First-principles data

clean NiSi(010) surface (indexed in Pnma with b as the shortest axis), Ru atom (bonded to H and 6 C, and to 2 Si and Ni of the surface) of intact adsorbed Ru(EtCp)2, coverage 0.44 per nm² / RPBE ΔSCF on r2SCAN+rVV10 geometries (remark: not checked against measurements; the thin slab distorts; the surface is metastable, as it has a lower form; partly dissociated, with a bond stretched by over 18%; less sure for a transition metal in a compound) / core-level Ru 3d5/2 binding-energy shift (relative to Ru bonded to 10 C in gaseous Ru(EtCp)2, after adding the adsorbate-free surface's work function): -0.82 eV
alpha-cristobalite SiO2 (101) surface, single silanol coverage 4.9 /nm², reaction O-Mn(iPr-amd)* + H2S → O-Mn(SH)* + HiPr-amd (co-reactant's ligand exchange; following O-H* + Mn(iPr-amd)2 → O-Mn(iPr-amd)* + HiPr-amd; the grafted Mn is bonded to one O and one OH of the surface; iPr-amd = N,N'-diisopropylacetamidinato), 1.63 nm² cell / r2SCAN+rVV10 / H-N distance at the transition state (a bond that the reaction forms): 1.66 Å / Mn-S distance at the transition state (a bond that the reaction forms): 2.62 Å / S-H distance at the transition state (a bond that the reaction breaks): 1.45 Å / Mn-N distance at the transition state (a bond that the reaction breaks, shorter of two): 2.09 Å / Mn-N distance at the transition state (a bond that the reaction breaks, longer of two): 2.38 Å / lower bound on the transition state's imaginary frequency: 137 cm-1
H-terminated Si(001)-(2×1) except at the reaction site, reaction B(CH3)3(g) → B(CH3)2* + CH3* (dissociative adsorption) at neighbouring atoms of two dimers in one row (bare Si and bare Si), 2.36 nm² cell / rev-vdW-DF2//r2SCAN+rVV10 (remark: not checked against measurements) / adsorption energy before reaction (negative if bound): -0.72 eV / reaction energy (from the separated reactants to the product): -2.29 eV
P at the Σ5 (310)[001] symmetric tilt grain boundary in bcc W, one solute atom per 0.79 nm² / RPBE (remark: the same calculation in r2SCAN missed its lab check) / segregation energy from a substitutional site in bulk W (negative if bound) (most stable site): -2.57 eV
amorphous In-Zn oxide (In:Zn = 5:1), O atom (bonded to 3 In and 1 Zn at 2.04 to 2.24 Å), defect-free, quenched sample 5 / r2SCAN (remark: such values missed their lab check; a learned potential made the glass) / quadrupole coupling C_Q of ¹⁷O: 3.22 MHz / field-gradient asymmetry η: 0.56
atomic Cl adsorbed on Si-terminated CoSi2(111) precovered with 0.7 iPr-dad per nm², 1.49 nm² cell, iPr-dad: 1,4-diisopropyl-1,4-diazabutadiene / rev-vdW-DF2 (remark: this method missed its lab check on clean surfaces; the clean surface's cell may differ in width) / change in adsorption energy from the clean surface (positive if weaker): -0.07 eV
amorphous InGaZnO4 quenched at 270 K/ps, hydroxyl's O at interstitial H (charge +1) / r2SCAN with half a core hole (remark: such values missed their lab check; a learned potential made the glass; some sites include a lasting rearrangement of the glass) / onset of the O K-edge absorption (where the cross-section reaches 0.25 Mb, with 1 eV broadening, calibrated to ZnO's measured peak, mean over the 6 sites where it's bonded to 1 In, 1 Ga and 1 Zn): 533.93 eV / onset of the O K-edge absorption (where the cross-section reaches 0.25 Mb, with 1 eV broadening, calibrated to ZnO's measured peak, mean over the 6 sites where it's bonded to 1 In and 2 Zn): 533.50 eV / centroid of the O K-edge absorption (over 528 to 548 eV, with 1 eV broadening, calibrated to ZnO's measured peak, mean over 36 sites): 540.10 eV / centroid of the O K-edge absorption (over 528 to 548 eV, with 1 eV broadening, calibrated to ZnO's measured peak, lowest of 36 sites): 539.43 eV / centroid of the O K-edge absorption (over 528 to 548 eV, with 1 eV broadening, calibrated to ZnO's measured peak, highest of 36 sites): 540.70 eV / scatter (1σ) of the centroid of the O K-edge absorption (over 36 sites): 0.30 eV
initially clean monoclinic ZrO2(-111) with 6.8 O per nm² each replaced by 2 Br, 1.33 nm² cell / r2SCAN+rVV10 (remark: a rebuilt layer, which a real surface needn't reach; from a provisional projection) / mean ICOHP of the intact back bonds to O before the modification (surface Zr bonded to 2 Br of the added atoms): -3.87 eV / mean ICOHP of the intact back bonds to O after the modification (surface Zr bonded to 2 Br of the added atoms): -4.27 eV
subsurface interstitial H under the ferromagnetic Ni(111) surface, 2.1 H atoms/nm², most stable site 2.15 to 4.3 Å deep / rev-vdW-DF2 / absorption energy (H taken from gaseous ½ H2, negative if exothermic): 0.17 eV
monoclinic HfO2 (space group P2_1/c), vacancy–Al defect pair (VO–AlHf), on the O site with 3 Hf neighbours at a mean 2.08 Å, net spin 0 μB at charge +1 and 1 μB at charge 0 / r2SCAN (remark: the host also self-traps holes; such energies were too low in their lab check) / vertical emission energy if radiative (hole capture at charge 0): 2.34 eV / vertical photoionization energy (hole release from charge +1): 4.55 eV
wurtzite AlN, vacancy–Si defect pair (VN–SiAl), charge +1, spin 1/2, about Cs symmetry, nucleus: Si with 3 N at 1.79 to 1.80 Å, part of the defect and with the most spin / PBEsol on HSE06 geometries (remark: the isotropic part lacks core polarization) / isotropic ²⁹Si hyperfine coupling a: -624 MHz / axial ²⁹Si hyperfine coupling b (A∥ = a + 2b): -35.3 MHz
O-site vacancy in amorphous quaternary In–W–Zn–O, In:W:Zn = 3:1:2, mean over sites, Fermi level at the conduction band minimum, against ½O2 / r2SCAN (remark: a learned potential made the glass; not checked against measurements; single trapped electrons weren't searched, and may be lower in hybrids) / formation energy (charge +2): 3.58 eV
Cl in hcp Ru at the symmetric tilt grain boundary with boundary plane (11-24) and rotation axis [1-100], most stable site, one solute atom per 0.65 nm² / r2SCAN / shortest Cl-Ru distance from the solute: 2.31 Å / Bader charge of the Cl solute: -0.56 e / Voronoi volume of the Cl solute: 14.4 Å³
SiH2Cl2(a) → SiHCl2(a) + H(a) on Si-terminated TaSi2(10-12) predosed to a coverage of 17.7 Ta atoms/nm², 1.53 nm² cell / RPBE//rev-vdW-DF2 (remark: the layer has a lower arrangement that the search missed; the barrier may be far too high, as the path may not begin at the reactant's lowest pose; the saddle is mainly another motion than the bond's breaking; further bonds break past the saddle) / energy of the transition state relative to the gas-phase reactant: 0.07 eV
amorphous form of Ga2O3, O atom (bonded to 3 Ga; 3.48 Å from the defect) at interstitial H (charge +1; as a hydroxyl; nearest metals Ga at 2.4 Å, Ga at 2.4 Å, Ga at 2.5 Å, Ga at 2.5 Å and Ga at 2.6 Å) / r2SCAN (remark: such values missed their lab check; a learned potential made the glass) / quadrupole coupling C_Q of ¹⁷O: 6.82 MHz / field-gradient asymmetry η: 0.12
zinc blende SiGe, Tc dopant on a Si site (TcSi), an ordered alloy, in its lowest form at each charge / DD-r2SCAN (remark: not checked against measurements) / relaxation volume (charge +1, Fermi level at the valence band top): 4.7 Å³ / relaxation volume (charge +1, Fermi level at the conduction band bottom): 2.1 Å³ / slope of the formation energy with tensile biaxial strain in the (001) plane (charge +1, Fermi level at the valence band top): -33 meV/% / slope of the formation energy with tensile strain under uniaxial stress along [110] (charge +1, Fermi level at the valence band top): -16 meV/%
gaseous GeH3(OH), name: hydroxygermane / G0W0@ωB97X-D3(BJ)//ωB97X-D3(BJ) (remark: not checked against measurements) / binding energy of occupied level 7 (counted from the highest, with levels of like energy grouped): 30.8 eV
GaN (space group P63mc), recoiling Ga atom, wurtzite structure, bonded to 4 N, 192-atom cell at 0 K, kicked along [-0.7 1 -0.3 0.12], 50° from pointing at a bonded neighbour, on a line that passes 0.8 Å from the Ga atom 3.1 Å ahead / r2SCAN molecular dynamics / farthest excursion of the struck atom (after a recoil of 11.9 eV): 1.87 Å / farthest excursion of the struck atom (after a recoil of 14.3 eV): 2.05 Å / farthest excursion of the struck atom (after a recoil of 17.2 eV): 2.25 Å / farthest excursion of the struck atom (after a recoil of 20.6 eV): 2.48 Å / farthest excursion of the struck atom (after a recoil of 24.8 eV): 2.74 Å / farthest excursion of the struck atom (after a recoil of 29.7 eV): 3.05 Å
the gas-phase dissociative ionization e⁻ + VCpF → VF + Cp⁺ + 2 e⁻ / r2SCAN-D4//ωB97X-D3(BJ) (remark: not checked against measurements) / thermochemical threshold energy at 0 K: 12.67 eV
O vacancy near the interface of nitrided SiO2 on 4H-SiC(11-20), 0.6 Å into the amorphous SiO2 from interface 1, at a site bonded to 2 Si / TASK (remark: one site in one model; one charge is only metastable; the defect moves or rebonds away from this site; the same calculation in HSE06 missed its lab check) / transition level above valence band of 4H-SiC (0/-2): 3.83 eV
reaction Rh(EtCp)(cod)* → Rh(cyclo[C(CHCH3)CHCHCHCH])(cod)* + H* on Rh(111) precovered with 5.7 NH per nm², 1.57 nm² cell, cod: 1,5-cyclooctadiene / r2SCAN+rVV10//rev-vdW-DF2 (remark: the same calculation in rev-vdW-DF2 missed its lab check on clean surfaces' barriers; the slab's lower magnetic state isn't used) / activation barrier from the adsorbed reactant: 0.99 eV
a-Ta2O5 (4.7 OH/nm²), surface Ta atom (bonded to 5 O, and to N of the adsorbate; 3.7 Å below the adsorbate-free surface's top heavy atom) beside the adsorbed product of the step O-Ti(NMe2)3* + H2O → O-Ti(NMe2)2(OH)* + HNMe2 (earlier: Ti(NMe2)4 binds at O-H and loses NMe2 as HNMe2), coverage 0.79 per nm² / r2SCAN ΔSCF on r2SCAN+rVV10 geometries (remark: its lab check passed, but had no case like this; one small patch, and a learned potential made the glass; the surface is metastable, as it has a lower form; the product may have lower forms; less sure for a transition metal in a compound) / core-level Ta 4f7/2 binding-energy shift (relative to the substrate's own line): -0.36 eV / initial-state part of the Ta 4f7/2 shift (relative to the substrate's own line): -0.23 eV / final-state (screening) part of the Ta 4f7/2 shift (relative to the substrate's own line): -0.13 eV
4H-SiC, Mg–As defect pair (MgSi–AsSi), 4H polytype, charge +1, spin 1, on the hexagonal site of Si and the quasi-cubic site of Si, about Cs symmetry, nucleus: As with 4 C at 1.87 to 1.94 Å, part of the defect, 5.0 Å from the atom with the most spin / r2SCAN on HSE06 geometries / quadrupole coupling eQVzz/h of ⁷⁵As: -32.9 MHz / net spin on the atom (in its Voronoi cell): 0.001 electrons
a-InZnO (In:Zn = 1:2), Zn atom (bonded to 5 O; 3.56 Å from the defect) at interstitial H (charge -1; as H on metal; nearest metals Zn at 1.6 Å, Zn at 1.9 Å, In at 2.2 Å, Zn at 3.0 Å and In at 3.4 Å) / HSE06 on r2SCAN geometries (remark: such values missed their lab check; a learned potential made the glass; usually not the lowest form at this charge) / quadrupole coupling C_Q of ⁶⁷Zn: -10.9 MHz
Pd adatom on Ir(100) / PBEsol (remark: the same calculation in r2SCAN+rVV10 missed its lab check on barriers) / hopping diffusion barrier in the easiest direction: 0.904 eV / barrier for exchange with a surface atom: 1.575 eV
InGaAs2, primary knock-on gallium atom, CuAu-ordered zinc blende structure, bonded to 4 As, 144-atom cell at 0 K, kicked along [0.32 -1 -0.62], 23° from pointing at a bonded neighbour, on a line that passes 1.0 Å from the As atom 2.3 Å ahead, one trajectory after a recoil of 24.8 eV / r2SCAN molecular dynamics / kinetic energy of the struck atom (at 5.4 fs): 23.64 eV / kinetic energy of the struck atom (at 8.21 fs): 21.64 eV / kinetic energy of the struck atom (at 12.76 fs): 15.71 eV / kinetic energy of the struck atom (at 18.35 fs): 9.75 eV / kinetic energy of the struck atom (at 27.12 fs): 9.19 eV / kinetic energy of the struck atom (at 40 fs): 8.03 eV
bare Pt(111), ordered monolayer of the carboxylic acid C7HF5O2 (R-COOH → RCOO* + ½ H2, R = pentafluorophenyl), 3.75 molecules per nm², 2 per cell / BEEF-vdW on rev-vdW-DF2 geometries (remark: this kind of calculation missed its lab check; such changes were mostly too negative) / change in work function on coating: -0.17 eV
beta-Si3N4, Hf–C defect pair (HfSi–CSi), net spin 0 μB at charge -2 and 1 μB at charge -3 / HISS (remark: it has rearranged away from the named sites) / mass-weighted displacement ΔQ between the charge states (-2/-3): 1.24 amu^½ Å / largest displacement of an atom between the charge states (-2/-3): 0.13 Å
amorphous Ta3N5 network, reaction Ta-N + NH3 → Ta-NH2 + H-N of one molecule with one Ta-N bond, at one 2.04 Å bond picked as typical, with the attacked Ta bonded to 6 N, and the leaving N to 4 Ta at angles of 99°, 112° and 127° to the bond / PBE0-D3(BJ) on r2SCAN+rVV10 geometries (remark: barely checked against measurements; a learned potential made the glass; other bonds change too; probably about 0.2 eV too low, to judge by coupled cluster on molecules; the search is unsure in glasses with a metal; the attacked bond doesn't fully break) / transition-state energy (relative to the free gas and the empty glass): 2.68 eV
gas-phase oxidative addition Ru(Me-amd)2(CO) + SiH2Cl2 → Ru(Me-amd)2(SiH2Cl)Cl(CO), Me-amd: N,N'-dimethylacetamidinate / transition-state theory with Eckart tunneling on ωB97M-V//ωB97X-D3(BJ) (remark: this method missed its lab check on rates; overstated, as the saddle lies below the reactants; may be far slower at low pressure; the pair may be trapped as a complex) / log10 of the reaction probability per collision (100 °C, high-pressure limit): -6.3 / log10 of the reaction probability per collision (200 °C, high-pressure limit): -6.4 / log10 of the reaction probability per collision (300 °C, high-pressure limit): -6.5 / log10 of the reaction probability per collision (400 °C, high-pressure limit): -6.5
α-Al2O3, N–Mg defect pair (NO–MgAl), charge +3, spin 1/2, about C1 symmetry, nucleus: Al with 6 O at 1.79 to 2.15 Å, 2.56 Å from the atom with the most spin / PBEsol on HSE06 geometries / quadrupole coupling eQVzz/h of ²⁷Al: 7.95 MHz / net spin on the atom (in its Voronoi cell): 0.003 electrons
gaseous Sb(CF3)3, name: tris(trifluoromethyl)antimony / binary-encounter-Bethe (BEB) theory on G0W0 levels//ωB97X-D3(BJ) (remark: this method missed its lab check) / peak total electron-impact ionization cross section: 18.3 Å²